First-principles data

With HSE06 ΔSCF on r2SCAN geometries, we obtain for a nearest-neighbor Hᵢ–Oᵢ pair in monoclinic ordered Hf₀.₅Zr₀.₅O₂ in Pc (polar orthorhombic phase, Hf and Zr in alternate (001) planes, charge -1, on the O site with 2 Hf at 2.04 to 2.14 Å and 1 Zr at 2.17 Å, atom: O with 1 H at 0.98 Å, 1 Hf at 2.13 Å, 2 Zr at 2.24 to 2.34 Å and 5 O at 2.35 to 2.75 Å, part of the defect) (remark: such values missed their lab check) an O 1s core-level binding energy shift relative to the average over O sites in the perfect crystal of 0.94 eV.
Calculations on the gas-phase reaction Sn(NMe2)4 + HF → SnF(NMe2)3 + HNMe2 with PBE0-D3(BJ) (remark: not checked against measurements; the reactants first form a complex; the barrier from the reactants' complex may be much higher) yield an apparent enthalpy barrier of the single step at 298 K, relative to infinitely separated reactants of -59.1 kJ/mol and an Eyring activation entropy of one step at 298 K and 1 bar, with separated reactants as reference of -138 J/(mol K).